{"formula": "Ba3ThSe7", "sg": "Imm2", "xc": "r2SCAN+rVV10 shifted to the HSE06 gap", "a-axis refractive index at 589 nm": 2.72, "refractive index n_b at 589 nm": 2.64, "n_c(589 nm)": 2.70}
{"formula": "ordered Ge0.125Si0.875O2", "sg": "P3121", "xc": "HSE06", "computed energy gap including spin-orbit interaction [eV]": 7.30}
{"formula": "SrPd2Ga5", "sg": "Immm", "xc": "r2SCAN", "elastic constant C11 [GPa]": 120, "elastic constant C12 [GPa]": 59.0, "elastic constant C13 [GPa]": 37.6, "elastic constant C22 [GPa]": 131, "elastic constant C23 [GPa]": 64.4, "elastic constant C33 [GPa]": 143}
{"formula": "CaRhIr", "sg": "Imma", "xc": "r2SCAN", "electronic density of states N(E_F) with SO coupling [per eV per atom]": 0.93, "cohesive energy including spin-orbit coupling [eV per atom]": 5.08}